crystal, symmetry, case, theory, remark, result
aqueous [Cu(NH₃)₆]²⁺ ion, -, "octahedral, doublet", ωB97M-V/SMD//B3LYP-D4 with no outer waters, -, HOMO eigenvalue -9.245 eV; E(LUMO) (may correspond to a diffuse state) 0.164 eV; ΔG_solv (implicit solvent) -777.2 kJ/mol; magnitude of the dipole moment with the center of mass as origin 0.18 D
Al₂O₃/SiO₂ bilayer on (001) silicon, -, Si atom (bonded to 3 Si at 2.37 to 2.38 Å; 0.0 Å from the defect's centre; 0.3 Å into the Si from the Si/SiO2 interface at the channel's lower face) at a Si dangling bond (backed by three Si) (charge -1; 0.3 Å into the Si from the Si/SiO2 interface at the channel's lower face) in a stack, HSE06, one small model of the interface, Si IAO charge (ground state) -0.32 e
4H-carborundum, "P6₃mc, hexagonal", "B substitutional on C (B_C), 4H polytype, charge +1, spin 1, on the quasi-cubic site of C, about Cs symmetry, nucleus: B with 4 Si at 1.93 to 2.01 Å, part of the defect and with the most spin", r2SCAN on HSE06 geometries, the ground state is unsure; in a test radical the isotropic part was over 25% off the all-electron value, a_iso(¹¹B) 23.5 MHz; b(¹¹B) (A∥ = a + 2b) -9.21 MHz
pyridine adsorbed on bare GaN(10-10), -, "coverage 1.01 per nm², intact", r2SCAN+rVV10, -, surface distortion energy 0.21 eV; adsorbate strain energy (distortion/interaction analysis) 0.05 eV; ΔE_int of the deformed adsorbate and slab -1.96 eV; nonlocal vdW term of the adsorption energy -0.29 eV
gas-phase reaction TiCl4(py) → TiCl4 + pyridine, -, py: pyridine, ωB97M-V//PBE0-D3(BJ), not checked against measurements, bond-breaking enthalpy at 298 K 62.3 kJ/mol; reaction Gibbs free energy at 298 K and 1 bar 16 kJ/mol; reaction Gibbs free energy at 500 K and 1 bar -17 kJ/mol; reaction Gibbs free energy at 700 K and 1 bar -50 kJ/mol
reaction Si2* → 2 Si* on Ru/Si-terminated CsCl-type RuSi(110), -, -, harmonic transition-state theory on optB88-vdW//rev-vdW-DF2, the same calculation in rev-vdW-DF2 missed its lab check on barriers, "log10 k_fwd (s⁻¹) at 200 °C 5.4; log10 k_fwd (s⁻¹) at 300 °C 6.8; log10 k_fwd (s⁻¹) at 400 °C 7.8; log10 of the site-normalized backward rate constant in s⁻¹ at unit coverages, 300 °C 8.6"
rhombohedral lithium metaniobate, "R3c, rhombohedral", Ru substitutional on Li (Ru_Li), HSE06, this charge state isn't settled, "dNN(Ru–O) at q = +7 1.74 Å; Δr(Ru) from the lattice site, q = +7 0.18 Å; dNN(Ru–O) at q = +6 1.72 Å; Δr(Ru) from the lattice site, q = +6 0.17 Å; dNN(Ru–O) at q = +5 1.79 Å; Δr(Ru) from the lattice site, q = +5 0.17 Å"
a stack of Al-doped HfO2/SiO2 on Si(001), -, "interface 1, the upper (001) face of Si against SiO2", TASK, one small model of the interface; the same calculation in HSE06 missed its lab check, height of the Si valence band maximum above that of amorphous SiO₂ 3.37 eV; electron barrier height from the Si CBM to the amorphous SiO₂ CBM 4.12 eV
lutetium-doped tetragonal Hf₀.₅Zr₀.₅O₂ (space group P42/nmc) with Lu on 12.5% of its cation sites and compensating vacancies on 3.12% of its O sites, -, "stress-free, one quasi-random Hf14Zr14Lu4O62 cell", HSE06 on r2SCAN+rVV10 geometries, not checked against measurements, computed band gap Eg (counting any defect levels) 5.6 eV
amorphous In-Ga-Zn-O (In:Ga:Zn = 1:1:4), -, "Zn atom (neighbours O at 1.97, 2.01, 2.03 and 2.12 Å; nearest metal Zn at 2.90 Å; 2.29 Å from the defect) at an O vacancy (charge +1; the missing O was bonded to 2 In and 2 Zn; nearest metals In at 1.7 Å, Zn at 2.0 Å, Zn at 2.3 Å, Ga at 3.0 Å and In at 3.1 Å)", r2SCAN, a learned potential made the glass; this form is never the stable one in HSE06, Ns↑ − Ns↓ in the atom's PAW sphere 0.009 electrons; p contribution to the atom's net spin in its projector augmented-wave (PAW) sphere 0.008 electrons; d-projected spin population within the atomic PAW sphere 0.008 electrons
amorphous In-Ga-Zn-O (In:Ga:Zn = 4:2:3), -, "O atom (bonded to 1 In, 1 Ga and 1 Zn; 3.03 Å from the defect) at interstitial H (charge -1; as a hydroxyl; nearest metals Zn at 2.7 Å, Ga at 2.7 Å, Zn at 2.7 Å, In at 2.8 Å and In at 3.0 Å)", r2SCAN, "not checked against measurements; a learned potential made the glass; metals trap two of the electrons, and in HSE06 such forms are almost never as stable as charge +1; includes a lasting rearrangement of the glass; without the cell's charged background, about 0.2 eV higher per unit of positive charge; with the core hole its sign may differ", "initial-state O 1s core-level binding energy shift relative to the O average in the defect-free film -0.12 eV; ΔEB(O 1s, initial state) with respect to the same site in the defect-free cell 0.12 eV"
am-InGaZnO₄, -, "O atom (bonded to 1 In, 1 Ga and 1 Zn; 3.58 Å from the defect) at interstitial H (charge -1; as a hydroxyl; nearest metals Ga at 2.3 Å, In at 2.8 Å, In at 2.9 Å, In at 3.2 Å and In at 3.3 Å)", LAK on r2SCAN geometries, "such values missed their lab check; a learned potential made the glass; it may ionize in a larger cell; metals trap two of the electrons, and in HSE06 such forms are almost never as stable as charge +1", ¹⁷O NMR quadrupolar coupling parameter C_Q 4.59 MHz
clean Cu(111), -, "surface Cu atom (bonded to 9 Cu, and to I and Zr of the adsorbate; 0.1 Å above the adsorbate-free surface's top heavy atom; one of 2 alike) beside intact adsorbed ZrI4, coverage 1.14 per nm²", RPBE ΔSCF on r2SCAN+rVV10 geometries, "its lab check passed, but had no case like this", Cu 2p3/2 core-level binding energy relative to EF (calibrated against one experimental peak) 932.75 eV; Cu 2p3/2 binding energy shift relative to the substrate peak -0.06 eV
the reaction Mo(PhEt)2* → Mo(cyclo[C(CHCH3)CHCHCHCHCH])(PhEt)* + H* on Mo(110) precovered with 9.1 H per nm², -, "1.75 nm² cell, PhEt: ethylbenzene", optB88-vdW//rev-vdW-DF2, the same calculation in rev-vdW-DF2 missed its lab check on clean surfaces' barriers; any barrier to entering the layer is left out, "Ea,app (from the gas-phase reactant) -1.45 eV"
gaseous Ru(dmae)⁻, -, "quintet, anion of: (2-dimethylaminoethoxo)ruthenium", ωB97M-V//ωB97X-D3(BJ), -, electronic energy of the S = 1 state relative to the S = 2 state 0.33 eV
Er-substituted wurtzite GaN (16.7% cation-site substitution), -, "stress-free, one quasi-random Ga40Er8N48 cell, uniform polarization reversal through the layered hexagonal structure", r2SCAN, the same calculation in r2SCAN+rVV10 missed its lab check; real films switch at far lower fields, "Ec (intrinsic, max. path slope, forward) 30.8 MV/cm; theoretical intrinsic coercivity from the steepest slope of the polarization-reversal path, backward 30.6 MV/cm"
gas-phase reaction Ir(thd)(chd) → Ir(thd) + chd, -, "chd: 1,3-cyclohexadiene, thd: 2,2,6,6-tetramethyl-3,5-heptanedionato", a collision-limit estimate on r2SCAN-D4//PBE0-D3(BJ), not checked against measurements, upper bound on log10(k∞/s⁻¹) at 200 °C -25.3; upper bound on log10(k∞/s⁻¹) at 300 °C -17.4; upper bound on log10(k∞/s⁻¹) at 400 °C -11.8
β-Ga2O3, C2/m, interstitial N, G0W0 from r2SCAN + r2SCAN relaxation energies, a lower state may be missing; the host's gap may be too narrow; not converged with the cell's size; not checked against measurements, (−1/0) charge transition level above the VBM 3.82 eV
I-loss channel forming GeF₃⁻ in DEA to gaseous GeF₃I, -, -, PBE0-D3(BJ)//ωB97X-D3(BJ), not checked against measurements, thermochemical reaction threshold ΔE(0 K) -0.93 eV
Pt(111) with adsorbed C₂H₆, -, -, r2SCAN+rVV10//rev-vdW-DF2, the same calculation in rev-vdW-DF2 missed its lab check, ΔE_ads (negative for stable adsorption) -0.39 eV; formation energy w.r.t. CH₄(g) + H₂(g) 0.42 eV
CuAu-I Ga₀.₅Al₀.₅As, -, "Cr substitutional on Ga (Cr_Ga), an ordered alloy", r2SCAN with HSE06 band edges, less sure for a partly filled d or f shell; this method missed its lab check, (0/+1) charge transition level above the VBM 0.44 eV; (0/+1) charge transition level below the CBM 1.41 eV; (−1/0) charge transition level above the VBM 1.00 eV; (−1/0) charge transition level below the CBM 0.85 eV
adsorbed Ti(CH₃)F₃ on Al-terminated Al₃Ti(110), -, -, rev-vdW-DF2, -, maximum Ti-F bond length within the adsorbate 2.02 Å
"H/Ru(0001) (1 ML, fcc hollow)", -, "C atom (in C2H7N, which has no bond to the surface; bonded to 3 H and N; one of 2 alike) of reacted Sn(NMe2)4 (split into C6H18N3Sn (on Ru) and C2H7N (with H from the slab, with no bond to the surface)), coverage 0.99 per nm²", r2SCAN+rVV10, other products may be lower, shortest C–H bond length 1.09 Å; longest C–H bond length 1.10 Å; bonded C–N distance 1.46 Å; perpendicular height above the outermost heavy atom of the adsorbate-free substrate 3.7 Å
Si₀.₅Ge₀.₅(100)-(2×1):H (one H per dimer atom), -, "etch step (*Si)SiF3 + HF(g) + H2O(g) → *SiH + H2O(g) + SiF4(g) (HF breaking the last Si-Si back bond, with H2O as the proton's relay; once the site has reacted with 2 HF), at the Si that starts bonded to F at 1.58, F at 1.59, F at 1.59 and Si at 2.33 Å, whose 2.33 Å bond breaks, 1.22 nm² cell", HSE06-D3(BJ)//r2SCAN+rVV10, r2SCAN+rVV10 missed its lab check on barriers; a higher saddle may lie on the way; may include the relief of strain in an etched pit; one random arrangement of the alloy; the saddle covers only a later part of the step; the saddle covers only part of the step, "backward activation energy Ea,b (adsorbed products as reference) 2.69 eV"